C₅H₅ClIN [P2₁/m], uniaxial strain ∥ [001]: -2.25%, transverse dimensions constant | rVV10 | theoretical band gap 2.00 eV